According to PBEsol, Nb2In7C [#166] has a lowest Γ-point optical vibrational wavenumber of -16 cm⁻¹ and an ω_max(Γ) without LO-TO splitting of 631 cm⁻¹.
According to r2SCAN+rVV10, 2H-LiNbS2 has a lowest Γ-point optical vibrational wavenumber of 62 cm⁻¹ and an ω_max(Γ) with LO–TO splitting of 468 cm⁻¹.
At the r2SCAN+rVV10 level, Tl4Ta2S11 [#2] shows a lowest Γ-point optical vibrational wavenumber of 23 cm⁻¹ and an ω_max(Γ) with LO–TO splitting of 508 cm⁻¹.
At the r2SCAN level, ScNiPH [#187] shows a lowest Γ-point optical vibrational wavenumber of -85 cm⁻¹ and an ω_max(Γ) without LO-TO splitting of 985 cm⁻¹.
According to r2SCAN+rVV10, GeIBr [#62] has a lowest Γ-point optical vibrational wavenumber of -9 cm⁻¹ and an ω_max(Γ) with LO–TO splitting of 189 cm⁻¹.
At the r2SCAN+D4 level, ZnGeP2S6 [#146] shows a lowest Γ-point optical vibrational wavenumber of 17 cm⁻¹, an ω_max(Γ) with LO–TO splitting of 594 cm⁻¹ and a lowest principal value of static εr of 12.37.
At the r2SCAN+rVV10 level, KBaP [P-62m] shows a lowest Γ-point optical vibrational wavenumber of 51 cm⁻¹, an ω_max(Γ) with LO–TO splitting of 257 cm⁻¹ and an average frequency of the IR-active modes of 76 cm⁻¹.
According to r2SCAN+rVV10, RbGeBr3 [R3m] has a lowest Γ-point optical vibrational wavenumber of 26 cm⁻¹, an ω_max(Γ) with LO–TO splitting of 208 cm⁻¹ and an average frequency of the IR-active modes of 41 cm⁻¹.
According to r2SCAN+D4, BiCdO2I [#11] has a lowest Γ-point optical vibrational wavenumber of 48 cm⁻¹, an ω_max(Γ) with LO–TO splitting of 538 cm⁻¹ and a lowest principal value of static εr of 11.13.
At the PBEsol level, LaMnH9 [#187] shows a lowest Γ-point optical vibrational wavenumber of 164 cm⁻¹, an ω_max(Γ) without LO-TO splitting of 1821 cm⁻¹ and a frequency of H vibrating in phase with its periodic images of 1176 cm⁻¹.
According to r2SCAN, CaAs9 [R-3m] has a lowest Γ-point optical vibrational wavenumber of -180 cm⁻¹ and an ω_max(Γ) without LO-TO splitting of 218 cm⁻¹.
According to r2SCAN+rVV10, TlGaSe2 [#140] has a lowest Γ-point optical vibrational wavenumber of 19 cm⁻¹, an ω_max(Γ) with LO–TO splitting of 276 cm⁻¹ and an average frequency of the IR-active modes of 27 cm⁻¹.
According to r2SCAN+rVV10, K2Li2Be3F10 [#18] has a lowest Γ-point optical vibrational wavenumber of 50 cm⁻¹ and an ω_max(Γ) with LO–TO splitting of 982 cm⁻¹.
At the r2SCAN+rVV10 level, Na2AlBS4 [#15] shows a lowest Γ-point optical vibrational wavenumber of 52 cm⁻¹, an ω_max(Γ) with LO–TO splitting of 701 cm⁻¹ and an average frequency of the IR-active modes of 130 cm⁻¹.
According to r2SCAN+rVV10, CsHgScSe3 [Cmcm] has a lowest Γ-point optical vibrational wavenumber of 32 cm⁻¹ and an ω_max(Γ) with LO–TO splitting of 261 cm⁻¹.
According to r2SCAN+rVV10, Mg9Se8I2 [R-3m] has a lowest Γ-point optical vibrational wavenumber of 20 cm⁻¹, an ω_max(Γ) with LO–TO splitting of 331 cm⁻¹ and a lowest principal value of static εr of 10.76.
At the r2SCAN+rVV10 level, KSn4(PO4)3 [#219] shows a lowest Γ-point optical vibrational wavenumber of -7 cm⁻¹ and an ω_max(Γ) with LO–TO splitting of 1105 cm⁻¹.
According to r2SCAN, rhombohedral perovskite LaGaO3 has a lowest Γ-point optical vibrational wavenumber of 36 cm⁻¹ and an ω_max(Γ) without LO-TO splitting of 719 cm⁻¹.
At the PBEsol level, BaCd2Pb2 [#139] shows a lowest Γ-point optical vibrational wavenumber of 34 cm⁻¹, an ω_max(Γ) without LO-TO splitting of 160 cm⁻¹ and a frequency of Ba vibrating in phase with its periodic images of 58 cm⁻¹.
According to PBEsol, SrY3Mg2 [#191] has a lowest Γ-point optical vibrational wavenumber of -53 cm⁻¹ and an ω_max(Γ) without LO-TO splitting of 246 cm⁻¹.
At the r2SCAN+rVV10 level, SbAsO3 [#14] shows a lowest Γ-point optical vibrational wavenumber of 18 cm⁻¹, an ω_max(Γ) with LO–TO splitting of 880 cm⁻¹ and a lowest principal value of static εr of 6.57.
At the r2SCAN+rVV10 level, NaAs4O6I [#191] shows a lowest Γ-point optical vibrational wavenumber of -89 cm⁻¹ and an ω_max(Γ) with LO–TO splitting of 800 cm⁻¹.
According to r2SCAN+rVV10, Rb6ZnTe4 [#186] has a lowest Γ-point optical vibrational wavenumber of 35 cm⁻¹, an ω_max(Γ) with LO–TO splitting of 154 cm⁻¹ and an average frequency of the IR-active modes of 83 cm⁻¹.
According to r2SCAN+rVV10, Na2PtS2 [#36] has a lowest Γ-point optical vibrational wavenumber of 31 cm⁻¹ and an ω_max(Γ) with LO–TO splitting of 361 cm⁻¹.